{"compound": "a Ge dangling bond (backed by three Si) near the interface of SiO2 on relaxed Si0.75Ge0.25(001)", "system": "0.5 Å into the Si0.75Ge0.25 from interface 2, total charge 0, reaction: Ge• + H2O → Ge-OH + H", "method": "LC-ωPBE", "remark": "one path at one site in one model; the released atom ends up bonded, not free; an end point may not be fully relaxed; the path dips below its start; the reactants have a lower arrangement; not checked against measurements", "formation energy of the initial state from the neutral dangling bond and gas-phase H2O [eV]": 0.22}